First-principles data

YLi$_3$Se$_3$ in R-3 was studied in r2SCAN shifted to the HSE06 gap, where its absorption threshold for vertical transitions at α = 1 μm⁻¹ equals 3.80 eV, its computed absorption onset relative to the band gap equals 0.39 eV, its absorption threshold for vertical transitions at α = 10 μm⁻¹ equals 4.09 eV, its direct absorption coefficient at 589 nm equals 0.00 per μm and its ideal solar cell efficiency for a 0.5 μm thick absorber with direct absorption only equals 0.2 %.
Within r2SCAN+rVV10 shifted to the HSE06 gap, Rb4KTl3Cl8 in R-3m, #166 is found to have an absorption threshold for vertical transitions at α = 1 μm⁻¹ of 4.91 eV, a computed absorption onset relative to the band gap of 0.13 eV, an absorption threshold for vertical transitions at α = 10 μm⁻¹ of 5.37 eV, a direct absorption coefficient at 589 nm of 0.00 per μm and an ideal solar cell efficiency for a 0.5 μm thick absorber with direct absorption only of 0.0 %.
PaBaRbO$_4$ in I4mm was studied in r2SCAN shifted to the HSE06 gap + SOC, where its absorption threshold for vertical transitions at α = 1 μm⁻¹ equals 5.19 eV, its computed absorption onset relative to the band gap equals 0.44 eV, its absorption threshold for vertical transitions at α = 10 μm⁻¹ equals 6.07 eV, its direct absorption coefficient at 589 nm equals 0.00 per μm and its ideal solar cell efficiency for a 0.5 μm thick absorber with direct absorption only equals 0.0 %.
Within r2SCAN+rVV10 shifted to the HSE06 gap, C12H13N5O5 in P21 is found to have an absorption threshold for vertical transitions at α = 1 μm⁻¹ of 4.05 eV, a computed absorption onset relative to the band gap of 0.12 eV, an absorption threshold for vertical transitions at α = 10 μm⁻¹ of 4.27 eV, a direct absorption coefficient at 589 nm of 0.00 per μm and an ideal solar cell efficiency for a 0.5 μm thick absorber with direct absorption only of 0.0 %.
Ti$_2$SrBaO$_6$ in I4mm was studied in r2SCAN shifted to the HSE06 gap, where its absorption threshold for vertical transitions at α = 1 μm⁻¹ equals 3.79 eV, its computed absorption onset relative to the band gap equals 0.45 eV, its absorption threshold for vertical transitions at α = 10 μm⁻¹ equals 4.16 eV, its direct absorption coefficient at 589 nm equals 0.00 per μm and its ideal solar cell efficiency for a 0.5 μm thick absorber with direct absorption only equals 0.3 %.
NbTlOCl$_4$ in C2 was studied in r2SCAN+rVV10 shifted to the HSE06 gap, where its absorption threshold for vertical transitions at α = 1 μm⁻¹ equals 2.98 eV, its computed absorption onset relative to the band gap equals 0.36 eV, its absorption threshold for vertical transitions at α = 10 μm⁻¹ equals 3.20 eV, its direct absorption coefficient at 589 nm equals 0.00 per μm and its ideal solar cell efficiency for a 0.5 μm thick absorber with direct absorption only equals 4.1 %.
Ba2Gd2Si4O13 in C2/c was studied in r2SCAN shifted to the HSE06 gap, where its absorption threshold for vertical transitions at α = 1 μm⁻¹ equals 6.74 eV, its computed absorption onset relative to the band gap equals 0.09 eV, its absorption threshold for vertical transitions at α = 10 μm⁻¹ equals 8.12 eV, its direct absorption coefficient at 589 nm equals 0.00 per μm and its ideal solar cell efficiency for a 0.5 μm thick absorber with direct absorption only equals 0.0 %.
Within r2SCAN shifted to the HSE06 gap, GaBe$_2$NaCl$_6$ in C2/c is found to have an absorption threshold for vertical transitions at α = 1 μm⁻¹ of 5.36 eV, a computed absorption onset relative to the band gap of 0.04 eV, an absorption threshold for vertical transitions at α = 10 μm⁻¹ of 5.44 eV, a direct absorption coefficient at 589 nm of 0.00 per μm and an ideal solar cell efficiency for a 0.5 μm thick absorber with direct absorption only of 0.0 %.
Mn$_4$Li$_8$O$_{11}$ in P1 was studied in r2SCAN+U shifted to the HSE06 gap, where its absorption threshold for vertical transitions at α = 1 μm⁻¹ equals 3.37 eV, its computed absorption onset relative to the band gap equals 0.05 eV, its absorption threshold for vertical transitions at α = 10 μm⁻¹ equals 4.27 eV, its direct absorption coefficient at 589 nm equals 0.00 per μm and its ideal solar cell efficiency for a 0.5 μm thick absorber with direct absorption only equals 1.7 %.
Sn$_3$In$_4$O$_{12}$ in P1 was studied in r2SCAN shifted to the HSE06 gap, where its absorption threshold for vertical transitions at α = 1 μm⁻¹ equals 3.12 eV, its computed absorption onset relative to the band gap equals 0.37 eV, its absorption threshold for vertical transitions at α = 10 μm⁻¹ equals 4.13 eV, its direct absorption coefficient at 589 nm equals 0.00 per μm and its ideal solar cell efficiency for a 0.5 μm thick absorber with direct absorption only equals 4.0 %.
SnGa$_2$MgO$_6$ in R3 was studied in r2SCAN shifted to the HSE06 gap, where its absorption threshold for vertical transitions at α = 1 μm⁻¹ equals 4.51 eV, its computed absorption onset relative to the band gap equals 0.21 eV, its absorption threshold for vertical transitions at α = 10 μm⁻¹ equals 5.25 eV, its direct absorption coefficient at 589 nm equals 0.00 per μm and its ideal solar cell efficiency for a 0.5 μm thick absorber with direct absorption only equals 0.0 %.
orthorhombic K$_2$Cd$_2$S$_3$O$_{12}$ was studied in r2SCAN shifted to the HSE06 gap, where its absorption threshold for vertical transitions at α = 1 μm⁻¹ equals 6.69 eV, its computed absorption onset relative to the band gap equals 0.78 eV, its absorption threshold for vertical transitions at α = 10 μm⁻¹ equals 7.54 eV, its direct absorption coefficient at 589 nm equals 0.00 per μm and its ideal solar cell efficiency for a 0.5 μm thick absorber with direct absorption only equals 0.0 %.
Within r2SCAN shifted to the HSE06 gap, Ti$_2$ZrCaO$_7$ in P-1 is found to have an absorption threshold for vertical transitions at α = 1 μm⁻¹ of 4.70 eV, a computed absorption onset relative to the band gap of 0.06 eV, an absorption threshold for vertical transitions at α = 10 μm⁻¹ of 4.97 eV, a direct absorption coefficient at 589 nm of 0.00 per μm and an ideal solar cell efficiency for a 0.5 μm thick absorber with direct absorption only of 0.0 %.
Within r2SCAN+rVV10 shifted to the HSE06 gap, C$_8$H$_{28}$Cl$_8$N$_4$O$_2$Sn in P-1 is found to have an absorption threshold for vertical transitions at α = 1 μm⁻¹ of 4.67 eV, a computed absorption onset relative to the band gap of 0.14 eV, an absorption threshold for vertical transitions at α = 10 μm⁻¹ of 4.91 eV, a direct absorption coefficient at 589 nm of 0.00 per μm and an ideal solar cell efficiency for a 0.5 μm thick absorber with direct absorption only of 0.0 %.
Nb$_2$CuO$_6$ in C2/m was studied in r2SCAN shifted to the HSE06 gap, where its absorption threshold for vertical transitions at α = 1 μm⁻¹ equals 3.88 eV, its computed absorption onset relative to the band gap equals 0.31 eV, its absorption threshold for vertical transitions at α = 10 μm⁻¹ equals 4.37 eV, its direct absorption coefficient at 589 nm equals 0.00 per μm and its ideal solar cell efficiency for a 0.5 μm thick absorber with direct absorption only equals 0.1 %.
Al$_2$C$_3$N$_6$ in R-3c was studied in r2SCAN shifted to the HSE06 gap, where its absorption threshold for vertical transitions at α = 1 μm⁻¹ equals 4.74 eV, its computed absorption onset relative to the band gap equals 0.56 eV, its absorption threshold for vertical transitions at α = 10 μm⁻¹ equals 5.36 eV, its direct absorption coefficient at 589 nm equals 0.00 per μm and its ideal solar cell efficiency for a 0.5 μm thick absorber with direct absorption only equals 0.0 %.